- MgZrS₂ (P6₃/mmc): DFT-r2SCAN m_e* 0.57 m_0
- β-beryllium oxide: SCAN m_e* 0.58 m_0
- chalcopyrite silver gallium telluride: DFT-PBEsol (remark: doubtful: the gap is so narrow that the bands may be inverted) m_e* 0.04 m_0
- ordered In₀.₅Ga₀.₅BAs₂ (Cm): r2SCAN-L m_e* 0.19 m_0
- silicon carbide (P3m1), +1% uniaxial strain along [1-100]: DFT (LDA) m_e* 0.35 m_0 [lab value: unstrained SiC (α, wurtzite, P63mc): electron mass 0.6 m_e]
- Ba₂Ag₂ZnO₂Te₂ (I4/mmm): r2SCAN+D3(BJ) m_e* 0.13 m_0
- YSc₃In₂N₆ (Amm2), -3.6% biaxial strain in the (001) plane: DFT-r2SCAN (remark: doubtful) m_e* 0.36 m_0
- CaGe₃Te₄ (Pm): DFT-PBEsol (remark: doubtful) m_e* 0.19 m_0
- Ga4Al3As7 (R3), at 4 GPa: DFT-HSE06 m_e* 0.33 m_0
- ordered In₀.₅Al₁.₅S₀.₅Te₂.₅ (Cm): r2SCAN+rVV10 m_e* 0.31 m_0
- LiTaO3 (Cmmm): GLLB-SC m_e* 0.65 m_0
- C₂N₄O₄S₃ (C2/c), at 4.5 GPa: r2SCAN+D3(BJ) m_e* 2.30 m_0